With HISS, we obtain for interstitial H in amorphous In-Sn oxide (In:Sn = 5:1) (mean over sites) (remark: a learned potential made the glass; not checked against measurements; leaves out levels buried in the valence band, so may be too shallow; some of its traps are shallow in r2SCAN, and may ionise in a larger cell) a filled Kohn-Sham defect level relative to the conduction band minimum (charge -1, as a hydroxyl beside two trapped electrons) of -1.24 eV. With HISS, we obtain for an O vacancy holding one H in amorphous In-Ge oxide (In:Ge = 5:1) (mean over sites) (remark: a learned potential made the glass; not checked against measurements; leaves out levels buried in the valence band, so may be too shallow; some of its traps are shallow in r2SCAN, and may ionise in a larger cell) a filled Kohn-Sham defect level relative to the conduction band minimum (charge -1) of -1.17 eV. With HSE06, we obtain for oxygen vacancy in amorphous In–Al–Zn–O (In:Al:Zn = 3:1:2) (mean over 5 sampled sites, local environment of O: 3 In + 1 Zn) (remark: a learned potential made the glass; probably too shallow; leaves out levels buried in the valence band; some of its traps are shallow in r2SCAN, and may ionise in a larger cell) a filled Kohn-Sham defect level relative to the conduction band minimum (charge 0) of -1.40 eV. With HSE06 (relaxed in HSE06), we obtain for the V_O+H complex in a-InTaO with In:Ta = 5:1 (avg. over sites) (remark: a learned potential made the glass; not checked against measurements; leaves out levels buried in the valence band, so may be too shallow) a filled Kohn-Sham defect level relative to the conduction band minimum (charge -1) of -1.33 eV.